Simulation summary

Compound, Space group, System, Method, Remark, Result
amorphous In-Zn-O with In:Zn = 1:2, -, "O atom (bonded to 1 In and 3 Zn; 3.40 Å from the defect) at an O vacancy holding two H (charge 0; as two H on metals; the missing O was bonded to 2 In and 1 Zn; nearest metals Zn at 1.8 Å, In at 1.9 Å, In at 2.4 Å, In at 3.1 Å and Zn at 3.6 Å)", LAK on r2SCAN geometries, such values missed their lab check; a learned potential made the glass, quadrupole coupling C_Q of ¹⁷O -3.41 MHz
"oxygen-deficient ferroelectric o-phase ZrO2 (Pca2_1), uncompensated, O-site vacancy fraction 1.56%", -, "(111) film at 0% biaxial strain, Zr32O63 cell, uniform polarization reversal through the tetragonal structure", PBEsol, not checked against measurements, "switching barrier 41.7 meV per formula unit; energy of the reversed state relative to the start, with the dopants left in place 0.1 meV per formula unit; spontaneous polarization (half the charge switched along c) 55.4 μC/cm²"
β-Si3N4(0001) with 6.0 NH2/nm² and 6.0 NH/nm², -, "band of the symmetric N-C stretch of CH3 bonded to N (3 modes per cell) at the reacting site after the step N-H* + Hf(NMe2)4 → N-Hf(NMe2)3* + HNMe2, 1.5 nm² cell", PBEsol, not checked against measurements; the product may have lower forms, "infrared intensity (per cell, field normal to the surface) 17 km/mol"
wurtzite AlN, P63mc, "Hf on Al's site next to O on N's site, charge -1, spin 1/2, about Cs symmetry, nucleus: N with 4 Al at 1.88 to 1.92 Å, 3.53 Å from the atom with the most spin, mean of 2 alike", r2SCAN on HSE06 geometries, -, quadrupole coupling eQVzz/h of ¹⁴N 0.21 MHz; net spin on the atom (in its Voronoi cell) 0.039 electrons
reaction Ru(CH3)Cp(CO)2* → Ru(CH3)Cp(CO)* + CO* on Ru(0001) precovered with 6.3 CH3 per nm², -, 1.59 nm² cell, rev-vdW-DF2, "this method missed its lab check on clean surfaces' barriers; the layer rearranges into a higher form than its reference, and a lower one may exist; the search may have missed a lower arrangement of the layer; any barrier to entering the layer is left out", energy of the transition state relative to the gas-phase reactant -0.91 eV
CHF3 adsorbed on amorphous HfO2 (F: 6.7 nm⁻²), -, "coverage 0.84 per nm², intact", ωB97M-V//r2SCAN+rVV10, "not checked against measurements; one small patch, and a learned potential made the glass; the surface is metastable, as it has a lower form", adsorption energy (negative if bound) -0.70 eV
"fluorine-doped cubic SrTiO3 (space group Pm-3m), 1.23% O-site substitution, 6.2×10²⁰ cm⁻³", -, "periodic array of neutral dopants, at the undoped r2SCAN lattice, no spin-orbit coupling", r²SCAN, the same calculation in HSE06 missed its lab check; forms that distort the whole host were lower, calculated change in the band gap on doping (between the host-like band edges) 0.079 eV
cyclo[CCHCH(O)CHCH]* → cyclo[CCCHCH(O)CH]* + H* on Rh(100), -, -, harmonic transition-state theory on RPBE//rev-vdW-DF2, -, "log10 of the forward rate constant in s⁻¹ (200 °C) 7.6; log10 of the forward rate constant in s⁻¹ (300 °C) 8.7; log10 of the forward rate constant in s⁻¹ (400 °C) 9.4; log10 of the backward rate constant in s⁻¹ (300 °C, per site at unit coverages) 9.0"
LaF3 (0001), -, "reaction La(dmae)2* + F* → La vacancy + LaF(dmae)2(g) (dmae = 2-dimethylaminoethoxide) at a top La atom (originally bonded to 9 F), 1.33 nm² cell", r2SCAN+rVV10, not checked against measurements; a state may be metastable; crowded by its periodic images, desorption energy of the etch product 6.81 eV
OH-terminated α-cristobalite SiO2(101) with 4.9 single Si-OH groups per nm², -, "band of the torsion of OH bonded to Hf (one mode per cell) at the reacting site after the step Hf-O-H* + Ti(OMe)4 → Hf-O-Ti(OMe)3* + MeOH (earlier: HfCl4 binds at O-H and loses Cl as HCl, then H2O replaces the grafted group's Cl with OH, releasing HCl (three times)), 1.6 nm² cell", rev-vdW-DF2, "not checked against measurements; the product may have lower forms; less sure, as it couples to atoms that were held", "infrared intensity (per cell, field normal to the surface) 2.4 km/mol"
CaF2, "Fm-3m, no. 225", "In_{i} migration, path: the lowest for long-range travel, charge +1", HSE06, depends on the cell's size; not checked against measurements, migration barrier 1.71 eV
Pca2_1 Hf0.5Zr0.5O2(001) ferroelectric capacitor with Si-terminated CoSi2(001) electrodes under short-circuit boundary conditions, -, "8 cation planes thick, ordered alloy, fluorite-type CoSi2 strained to fit the film, abrupt single-domain model, polarization counted from cubic fluorite", TASK on r2SCAN+rVV10 geometries, the same calculation in r2SCAN+rVV10 missed its lab check; the electrode is strained by up to 5.1%; includes any change in the interface's bonding, change in the electron barrier on polarization switching (pointing away from the electrode minus toward it) 0.00 eV